First-principles data

Within harmonic transition-state theory on optB88-vdW//rev-vdW-DF2, the reaction Ru(CH3C(CH)CHC(CH2)CH3)(dmpd)* → Ru(dmpd)* + CH3C(CH)CHC(CH2)CH3* on Ru(10-15) (dmpd: 2,4-dimethylpentadienyl) (remark: the same calculation in rev-vdW-DF2 missed its lab check on barriers; the barrier may be far too high, as the path may not begin at the reactant's lowest pose) is found to have a log₁₀ of the forward rate constant kf (s⁻¹) at 200 °C of 2.2, a log₁₀ of the forward rate constant kf (s⁻¹) at 300 °C of 4.2, a log₁₀ of the forward rate constant kf (s⁻¹) at 400 °C of 5.6 and a log10 of the reverse rate coefficient in s⁻¹ per surface site at 300 °C, for unit coverages of the reacting species of 0.1.